First-principles data

r2SCAN+SOC predicts that SrCu<sub>2</sub>In<sub>5</sub> [C2/m] has a DOS within ~0.2 eV of E<sub>F</sub> of 0.291 states/eV per atom.